Calculated properties

formula, space group, method, formation energy [eV per atom]
Al2InGaO6, #146, SevenNet-l3i5+D3(BJ) (machine-learned potential), -2.40